Task: estimate the r2SCAN meta-GGA result for tetragonal AsMnPd5 (space group P4/mmm).
Answer: on-site magnetic moment m_Mn 4.26 μB

Task: estimate the r2SCAN meta-GGA result for orthorhombic O3RhTb (space group Pnma).
Answer: mean Bader atomic volume of terbium 12.9 Å^3, mean Bader atomic volume of rhodium 11.6 Å^3 and mean Bader atomic volume of oxygen 10.9 Å^3